According to DFT-r2SCAN, Ba10Ag4Au (R-3m) has a transport spin polarization of -1 %.

At the r2SCAN + spin-orbit coupling level, Fe2PtGa (P4/mmm, no. 123) shows a Fe orbital moment for magnetization along the c axis of 0.058 Bohr magnetons, a Pt orbital moment for magnetization along the c axis of 0.021 Bohr magnetons and an orbital magnetic moment of iron with spins along [110] of 0.066 Bohr magnetons.

At the r2SCAN + spin-orbit coupling level, PbMgMnBr6 (P-31c, no. 163) shows a Mn orbital moment for magnetization along the c axis of 0.014 Bohr magnetons and an orbital magnetic moment of manganese with spins along [1 −1 0] of 0.013 Bohr magnetons.

According to DFT-r2SCAN, SrSnIrO6 (P-31c, no. 163) has an Ir-site Vzz of 2.16 ×10²¹ V/m², an EFG asymmetry parameter η at the Ir site of 0.37, an Ir quadrupolar coupling constant CQ (absolute value) of 42.7 MHz and a highest Ir NQR frequency of 21.8 MHz.

At the DFT-r2SCAN level, the 151Eu Mössbauer spectrum of Ra2EuBiO6 (C2/m, no. 12) shows a europium isomer shift referenced to EuF3 of 2.5 mm/s.

According to DFT-r2SCAN, Si on Al's site next to a vacancy of O in theta-Al2O3 (C2/m) has an association energy (isolated defects minus complex) for (Si_{Al}-V_{O})^{+1} from Si_{Al}^{+1} + V_{O}^{0} of 0.46 eV, an association energy (isolated defects minus complex) for (Si_{Al}-V_{O})^{0} from Si_{Al}^{0} + V_{O}^{0} of 1.20 eV and an association energy (isolated defects minus complex) for (Si_{Al}-V_{O})^{-1} from Si_{Al}^{-1} + V_{O}^{0} of 1.32 eV.

According to r2SCAN + spin-orbit coupling, GdBrF2 (R-3m, no. 166) has a Gd orbital moment for magnetization along the c axis of 0.016 Bohr magnetons and an orbital magnetic moment of gadolinium with spins along the a axis of 0.015 Bohr magnetons.

At the DFT-r2SCAN level, the 193Ir Mössbauer spectrum of Ti2Co2RhIrSi2 (P-4m2) shows an Ir quadrupole splitting of -0.02 mm/s, an Ir-site Vzz of -0.157 ×10²¹ V/m² and an EFG asymmetry parameter η at the Ir site of 0.00.

According to DFT-r2SCAN, Sr2Pt3AuIn4 (P-4m2, no. 115) has an Au quadrupolar coupling constant CQ (absolute value) of 256 MHz and a highest Au NQR frequency of 128 MHz.

At the r2SCAN+rVV10 with HSE06 band edges level, the 2D heterostructure Bi2Te2S/PdS2 (remark: this method failed a lab check: barrier for holes) shows a VBM of PdS2 relative to Bi2Te2S of -0.566 eV.

At the r2SCAN with HSE06 band edges level, a native As interstitial in Ga4AsP3 (P-43m, no. 215) (in the growth environment that most promotes this defect) shows an E_form at the VBM (q = -1) of 4.98 eV.

According to DFT-r2SCAN, the 197Au Mössbauer spectrum of YbAu2 (I4/mmm) has an Au quadrupole splitting of -1.04 mm/s, an Au-site Vzz of -9.77 ×10²¹ V/m² and an EFG asymmetry parameter η at the Au site of 0.01.